First-principles data

compound & symmetry & case & theory & remark & result \\
\hline
GeSi5N8 & I-4 & O substituting for N (next to 1 Ge and 2 Si), 1 in 16 & LDA & - & net spin magnetization integrated over the cell 1 μ_B; largest local spin magnetic moment μ_spin 0.626 μ_B \\
3C-SiC & F-43m & Ga substituting for Si, 1 in 16 & HSE06+D3(BJ) & doubtful & net spin magnetization integrated over the cell 1 μ_B \\
Ta3VO10 & Pm & N_O (site 6 of 10), with 10% nitrogen & GGA-PBE & - & net spin magnetization integrated over the cell 1 μ_B; largest local spin magnetic moment μ_spin 0.605 μ_B \\
HfSn3S8 & R-3m & Bi_S (next to 3 Sn), substituted fraction x = 1/32 & optB88-vdW & doubtful & net spin magnetization integrated over the cell 0.417 μ_B; largest local spin magnetic moment μ_spin 0.036 μ_B \\
antifluorite sodium monoxide & - & neutral V_Na, calculated in a cell of 48 atoms & rev-vdW-DF2 & - & net spin magnetization integrated over the cell 0.998 μ_B; largest local spin magnetic moment μ_spin 0.107 μ_B \\
Cd2HgTe3 & I-4m2 & Bi_Te (next to 4 Cd), substituted fraction x = 1/15 & GGA-PBEsol & doubtful & net spin magnetization integrated over the cell 0.238 μ_B; largest local spin magnetic moment μ_spin 0.044 μ_B \\
TiSiC2 & Cm & N_C (site 8 of 8), substituted fraction x = 1/24 & r²SCAN & - & net spin magnetization integrated over the cell 1 μ_B; largest local spin magnetic moment μ_spin 0.076 μ_B \\
ZrPtGe & F-43m & Ag_Pt, substituted fraction x = 1/8 & HSE & doubtful & net spin magnetization integrated over the cell 0.247 μ_B; largest local spin magnetic moment μ_spin 0.010 μ_B \\
In2Ga2Se3Te & P3m1 & Sb substituting for Se (site 1 of 3), 1 in 12 & optB86b-vdW & doubtful & net spin magnetization integrated over the cell 0.223 μ_B; largest local spin magnetic moment μ_spin 0.049 μ_B \\
Al4PAs2Sb & Pm & neutral As_i, calculated in a cell of 32 atoms & GGA-PBE & - & net spin magnetization integrated over the cell 1 μ_B; largest local spin magnetic moment μ_spin 0.243 μ_B \\
orthorhombic calcium dichloride & Pnnm & S_Cl, with 25% sulfur & rSCAN & - & net spin magnetization integrated over the cell 1 μ_B; largest local spin magnetic moment μ_spin 0.677 μ_B \\
InAlPAs & R3m & Si_P (next to 1 Al and 3 In), substituted fraction x = 1/8 & GGA-PBEsol & doubtful & net spin magnetization integrated over the cell 0.414 μ_B; largest local spin magnetic moment μ_spin 0.041 μ_B \\
ReAg2Cl6 & R-3 & neutral V_Re, calculated in a cell of 36 atoms & GGA-PBEsol & - & net spin magnetization integrated over the cell 5 μ_B; largest local spin magnetic moment μ_spin 1.505 μ_B \\
MoSSe & P-1 & In_Mo (site 1 of 2), substituted fraction x = 1/8 & vdW-DF-cx & doubtful & net spin magnetization integrated over the cell 0.461 μ_B; largest local spin magnetic moment μ_spin 0.125 μ_B \\
half-Heusler ScNiSb & - & Ag_Ni, with 12.5% silver & r²SCAN & doubtful & net spin magnetization integrated over the cell 0.257 μ_B; largest local spin magnetic moment μ_spin 0.017 μ_B \\
Ba2TiSnO6 & Pmm2 & N_O (site 5 of 5), substituted fraction x = 1/24 & r2SCAN+D3(BJ) & - & net spin magnetization integrated over the cell 1 μ_B; largest local spin magnetic moment μ_spin 0.603 μ_B \\